[HSE06 hybrid DFT] Ni5Co6 in C2/m: computed bandgap = 0.00 eV
[r2SCAN meta-GGA] YIrSn in Pnma, Pd_Ir defect, substitution level 1/8: a-axis length = 7.045 Å, lattice constant b = 4.552 Å, length of lattice vector c = 7.977 Å, mean dopant–neighbour distance over the 9 closest atoms = 2.976 Å, atomic volume change ΔΩ/Ω0 = 0.546 %
[DFT (PBEsol)] CoNi2InSb in P-6m2: lowest optical phonon frequency at Γ (imaginary shown as negative) = 85.23 cm^-1
[TASK] InHS in P-1, neutral H vacancy, 24-atom cell: total magnetization of the cell = 1 μB
[DFT (PBEsol)] IrCo6Ni5 in Cmmm, Cu substituting for Co (next to 4 Co, 2 Ir and 6 Ni), 1 in 18: ΔE_sub = 0.18 eV
[HSE12s] Co2Cu5 in C2/m, (100) facet, 8.2 Å slab: magnetic moment per atom = 0.58 μB/atom
[r2SCAN meta-GGA] Ti2V4W3 in P-3m1, (10-10) facet, 11.3 Å slab (remark: doubtful: a missing or small moment may come from starting with too little spin, or none): surface energy γ = 3.01 J/m^2
[DFT (PBEsol)] YHfPt6 in P4/mmm, V_Y⁰ defect, 32 atoms per supercell, pure elements as reference: defect formation enthalpy ΔHf = 5.61 eV
[PET-OMat-S (machine-learned potential)] CaNiGe in P4/nmm, In_Ge defect, substitution level 1/8: ΔE_sub = 0.66 eV
[r2SCAN+D3(BJ)] Ga8PAs4Sb3 in R3m, V_Ga⁰ defect (site 7 of 8), 48 atoms per supercell, pure elements as reference (remark: doubtful: it includes the strain energy of another functional's geometry): defect formation enthalpy ΔHf = 3.80 eV
[DFT (PBEsol)] ZrTiAs2Te2 in Imm2, (100) facet, 7.2 Å slab: work function φ = 4.57 eV
[HSE06 hybrid DFT] Sc2Zn3Al in P6_3/mmc, (10-10) facet, 13.6 Å slab: work function φ = 3.49 eV
[r2SCAN meta-GGA] Sc5ZrIn4 in P4/mmm, (110) facet, 9.3 Å slab: work function φ = 3.71 eV
[r2SCAN meta-GGA] BaPd2Ge in R-3m, (11-20) surface, 8.7 Å film: mean nearest-neighbour distance = 2.701 Å, slab thickness between the outermost nuclei = 7.138 Å, minimum interatomic distance = 2.510 Å
[MS-B86bl] La3Ir8In in R3m: electronic density of states near the Fermi level (within about 0.4 eV) = 0.963 states/eV per atom
[MACE-MPA-0 (machine-learned potential)] Sc2O in I4_1/amd, (101) facet, 11.9 Å slab: surface energy γ = 1.33 J/m^2
[r2SCAN meta-GGA] Mg3Nb6O11 in P-3m1, Co_Nb defect, substitution level 1/12: total magnetization of the cell = 2 μB, largest atomic spin magnetic moment = 2.058 μB
[HSE06 hybrid DFT] AgZn2BO4 in I-42m, (100) surface, 7.1 Å film: computed Eg^dir = 2.164 eV
[PET-OMat-S (machine-learned potential)] Li3AcAs2 in C2/m: cell volume per atom = 20.6 Å3/atom
[revTPSS] stishovite (SiO2) in P42/mnm, (100) surface, 4.2 Å film: ionization potential (IP) = 8.92 eV; vs expt.: SiO2 (amorphous): ionisation energy 9.4 eV
[r2SCAN meta-GGA] ZrPtPd2 in P4/mmm (remark: doubtful: the average over energy may be far from the value at the Fermi level itself, and can even change the other way): electronic density of states near the Fermi level (within about 0.4 eV) = 0.454 states/eV per atom
[DFT (PBEsol)] VRuIrGa in F-43m: c12 = 232.7 GPa, c44 = 111.5 GPa, largest atomic spin magnetic moment = 0.916 μB, Hill-averaged Poisson ratio = 0.365, polycrystalline longitudinal sound velocity = 5.353 km s⁻¹, transverse elastic wave velocity in the polycrystal = 2.465 km s⁻¹
[vdW-DF-cx] Ca4AuAg2 in R-3m, Pt_Ag defect, substitution level 1/8: electronic density of states near the Fermi level (within about 0.4 eV) = 0.666 states/eV per atom
[r2SCAN+rVV10] Ru6IrAg in P4/mmm, O_i⁰ defect, 32 atoms per supercell: electronic density of states near the Fermi level (within about 0.4 eV) = 1.041 states/eV per atom
[DFT (PBEsol)] K2Pd3Te4 in Fmmm, (110) surface, 11.4 Å film: surface energy γ = 0.60 J/m^2
[PET-OMat-S (machine-learned potential)] Ba3Sr3Ca in P6_3/m (remark: without LO-TO splitting): highest Γ-point phonon frequency = 99 cm^-1
[DFT-LDA] YGa3 in Pm-3m, La_Y defect, substitution level 1/8 (remark: doubtful: it includes the strain energy of another functional's geometry): ΔE_sub = 0.57 eV
[HSEsol] Ba2Au in I4/mcm, (100) facet, 3.9 Å slab: computed bandgap = 0.00 eV
[HSE06 hybrid DFT] TiPt2Al in P4/mmm, (110) facet, 8.0 Å slab (remark: doubtful: it includes the strain energy of another functional's geometry): surface energy γ = 1.83 J/m^2
[DFT (PBEsol)] Y2Ta2C3 in P-1, neutral Y-on-Ta antisite, 35-atom cell: electronic density of states near the Fermi level (within about 0.4 eV) = 0.439 states/eV per atom
[r2SCAN meta-GGA] BaSr2GaO4F in I4/mcm: a-axis length = 6.904 Å, length of lattice vector c = 11.43 Å
[HSE12] AlP3 in R-3m, (11-20) facet, 10.6 Å slab: electron affinity (EA) = 4.93 eV